Simulation summary

| crystal | space group | functional | Debye temperature from elastic constants [K] |
|---|---|---|---|
| RbScTe₂ | #166 | r²SCAN | 209.9 |
| Mg₂SnTe₄ | #121 | r²SCAN | 155.3 |
| indium sulfide (In₂S₃) | #11 | SOGGA | 219.4 |
| Sc₃GaO | #15 | MACE-MPA-0 (machine-learned potential) | 364.7 |
| CaPtO3 | Cmcm | r²SCAN | 461.0 |
| Ba5Mg | C2/m | PBEsol | 118.1 |
| GeSi₄C₄Sn | #82 | PBEsol | 730.1 |
| SrRu₂Ga₅ | #71 | PBEsol | 265.7 |
| CoNiAgCu | #25 | LDA | 365.0 |
| Ta₅Ni | #12 | PET-OMat-S (machine-learned potential) | 248.1 |
| Al₃SbO₇ | #160 | r²SCAN | 619.5 |
| Hf₂TaRu | #123 | r²SCAN | 301.8 |